Computed values

r²SCAN+rVV10 run on Rb₃AlSb₂ (space group Ibam) finished: magnitude of the Sb quadrupole coupling constant = 234 MHz, position of the highest-frequency peak in the antimony NQR spectrum = 69.4 MHz
r2SCAN run on CaPtZn (space group Cmcm) finished: magnitude of the Zn quadrupole coupling constant = 26.7 MHz, position of the highest-frequency peak in the zinc NQR spectrum = 7.90 MHz